HSE06 hybrid DFT predicts that a (001) slab of Pb₆CdTeO₁₀ (space group #20) (Pb termination above half a layer of O and O, from the bulk band edges) has an electron affinity of 2.75 eV. HSE06 hybrid DFT predicts that a (100) slab of lithium dihydrogen arsenate (space group #33) (H (out of LiH₂) termination above O, O, As, 2 O, LiH₂, LiH (out of LiH₂) and O, from the bulk band edges) has an electron affinity of 2.49 eV. r2SCAN+U predicts that the (110) surface of cubic RbNiF3 (space group Pm-3m) (ending in half a plane of F over RbNiF, from the bulk band edges) has an electron affinity of 3.27 eV. HSE06 hybrid DFT predicts that a (11-1) slab of barium tetrafluoroborate (space group #12) (2 F termination above F, from the bulk band edges) has an electron affinity of 0.26 eV. HSE06 hybrid DFT gives a (110) slab of MnAlCrO₄ (space group #74) (half a layer of Mn termination above 2 O, from the bulk band edges) an electron affinity of 1.62 eV. HSE06 hybrid DFT predicts that a (110) slab of strontium phosphinate (space group #15) (H termination above half a layer of O and P, from the bulk band edges) has an electron affinity of 0.70 eV. r2SCAN+rVV10 predicts that a (40-1) slab of ordered ZrSe₀.₅S₁.₅ (space group #12) (Se termination above S, Zr and S, from the bulk band edges) has an electron affinity of 5.34 eV. r2SCAN meta-GGA predicts that a (010) slab of weberite-type La₃NbO₇ (space group #62) (La termination above 2 O, from the bulk band edges) has an electron affinity of -0.19 eV. r2SCAN meta-GGA predicts that a (0001) slab of indium(III) fluoride (space group #167) (half a layer of F termination above In, from the bulk band edges) has an electron affinity of 6.64 eV. r2SCAN meta-GGA gives a (01-12) slab of Ba₂LaFe₃O₉ (space group #164) (half a layer of O termination above BaFeO, from the bulk band edges) an electron affinity of 4.56 eV. r2SCAN meta-GGA predicts that a (11-20) slab of tricalcium tungstate (space group #148) (half a layer of O termination above 2 Ca, 2 O and Ca, from the bulk band edges) has an electron affinity of 1.30 eV. HSE06 hybrid DFT predicts that a (110) slab of TiSnO₄ (space group #65) (O termination above Ti, from the bulk band edges) has an electron affinity of 5.33 eV. HSE06 hybrid DFT gives a (110) slab of CuMnCrO₄ (space group #74) (Cu termination above 2 O, from the bulk band edges) an electron affinity of 3.61 eV. r2SCAN meta-GGA predicts that the (150) surface of Pb5ZrTi4O15 (space group Cmm2) (ending in Pb5O5 over ZrTi4O10, from the bulk band edges) has an electron affinity of 2.55 eV. HSE06 hybrid DFT predicts that a (10-11) slab of CaZn₂P₂ (space group #164) (Zn termination above P, from the bulk band edges) has an electron affinity of 2.61 eV. HSE06 hybrid DFT gives a (110) slab of RbSbO₂ (space group #15) (Rb termination above O, from the bulk band edges) an electron affinity of 0.54 eV.